First-principles data

Calculations on O5 Ti2 Tl2 in C2/m with r2SCAN+U+rVV10 yield a shear elastic modulus of 26 GPa and an E-modulus of 69 GPa.
With r2SCAN+U+rVV10, we obtain for VF2 in P-3m1 a shear elastic modulus of 27 GPa and an E-modulus of 68 GPa.
Calculations on Ca2 Hf1 O6 Ti1 in P2_1/c with r2SCAN meta-GGA yield a shear elastic modulus of 104 GPa and an E-modulus of 261 GPa.
With r2SCAN+rVV10, we obtain for CsTi15B24Sb6 in P-31m a shear elastic modulus of 54 GPa and an E-modulus of 138 GPa.
Calculations on C1 Fe1 O6 Rb1 Se1 in R3 with r2SCAN+U+rVV10 yield a shear elastic modulus of 26 GPa and an E-modulus of 65 GPa.
With r2SCAN meta-GGA, we obtain for Au7 Cd1 in I4/mmm a shear elastic modulus of 19 GPa and an E-modulus of 53 GPa.
Calculations on Fe7 In1 S32 Sc15 Sr1 in Cm with r2SCAN meta-GGA yield a shear elastic modulus of 33 GPa and an E-modulus of 86 GPa.
With r2SCAN+rVV10, we obtain for perovskite CaHfO3 a shear elastic modulus of 102 GPa and an E-modulus of 256 GPa.
Calculations on In2 Pt2 Sc1 in Pmmn with r2SCAN meta-GGA yield a shear elastic modulus of 37 GPa and an E-modulus of 101 GPa.
With r2SCAN meta-GGA, we obtain for Al1 O4 Ta1 in I-4m2 a shear elastic modulus of 79 GPa and an E-modulus of 208 GPa.
Calculations on BiAsO4 in C2/c with r2SCAN+rVV10 yield a shear elastic modulus of 86 GPa and an E-modulus of 216 GPa.
Calculations on F6 In1 Sb1 in R-3 with r2SCAN+rVV10 yield a shear elastic modulus of 15 GPa and an E-modulus of 38 GPa.
With r2SCAN meta-GGA, we obtain for Mn2 P1 in Pnma a shear elastic modulus of 99 GPa and an E-modulus of 252 GPa.
Calculations on Ge2 Sm1 Y1 in Pmn2_1 with r2SCAN meta-GGA yield a shear elastic modulus of 60 GPa and an E-modulus of 146 GPa.
With r2SCAN meta-GGA, we obtain for Ta2MnAl3 in R-3m a shear elastic modulus of 125 GPa and an E-modulus of 299 GPa.
Calculations on KLa3S2F6 in P4mm with r2SCAN meta-GGA yield a shear elastic modulus of 36 GPa and an E-modulus of 92 GPa.
Calculations on Ba1 Cu1 Ga1 in P2_13 with r2SCAN meta-GGA yield a shear elastic modulus of 20 GPa and an E-modulus of 51 GPa.
Calculations on N1 O1 Ti6 in P-31c with r2SCAN meta-GGA yield a shear elastic modulus of 102 GPa and an E-modulus of 255 GPa.
With r2SCAN+U+rVV10, we obtain for Cs2 O7 W2 in P2_12_12 a shear elastic modulus of 33 GPa and an E-modulus of 83 GPa.
With r2SCAN meta-GGA, we obtain for KNaTiGeO5 in Cmme a shear elastic modulus of 41 GPa and an E-modulus of 106 GPa.
With r2SCAN+rVV10, we obtain for La4NiRu2Si in Pm a shear elastic modulus of 18 GPa and an E-modulus of 48 GPa.
With r2SCAN meta-GGA, we obtain for SnB4O7 in P2/c a shear elastic modulus of 19 GPa and an E-modulus of 48 GPa.
Calculations on Be1 N1 Na1 in P4/nmm with r2SCAN meta-GGA yield a shear elastic modulus of 52 GPa and an E-modulus of 118 GPa.
With r2SCAN+rVV10, we obtain for Cs2 S2 in Immm a shear elastic modulus of 3 GPa and an E-modulus of 7 GPa.